Simulation summary

## GaNi2Sc2 (space group Immm)
DFT (r2SCAN) results
elastic constant C11: 203 GPa
elastic constant C12: 89.8 GPa
elastic constant C13: 92.9 GPa
elastic constant C22: 222 GPa
elastic constant C23: 68.9 GPa
elastic constant C33: 164 GPa